Simulation summary

formula & system & method & remark & energy change on adsorption of the intact molecule (negative if bound) [eV] \\
\hline
amorphous SiO$_2$ surface with an OH density of 4.1 nm⁻² & WF6 adsorbed on a full inhibitor layer of bis(dimethylamino)dimethylsilane (bound by SiMe2(NMe2)2 + H* → SiC4H12N* + C2H7N; 2.1 per nm²), less one molecule per cell,, 1.45 nm² surface unit cell & optB88-vdW//r2SCAN+rVV10 & not checked against measurements; one patch of a glass that a learned potential made; the reference layer relaxed to a lower form; the slab has a lower form & -0.58 \\
clean tungsten (110) surface & trichloro(cyclopentadienyl)hafnium adsorbed on a full inhibitor layer of butanethiol (bound by BuSH → C4H9* + S* + ½ H2; 2.7 per nm²), less one molecule per cell,, 1.48 nm² surface unit cell & rev-vdW-DF2//r2SCAN+rVV10 & not checked against measurements & -1.63 \\
clean ruthenium (0001) surface & (cyclopentadienyl)tris(dimethylamido)hafnium adsorbed on a full inhibitor layer of methanethiol (bound by MeSH → CH3S* + ½ H2; 6.3 per nm²), 1.57 nm² surface unit cell & r2SCAN+rVV10 & not checked against measurements & -0.70 \\
clean copper (111) surface & N,N-dimethylaniline adsorbed, 0.88 nm² surface unit cell & rev-vdW-DF2//r2SCAN+rVV10 & this method missed its lab check on desorption & -0.96 \\